DFT results

Task: estimate the DFT (r2SCAN) result for the (310) face of Th3In2C (P4132, no. 213).
Answer: work function 3.33 eV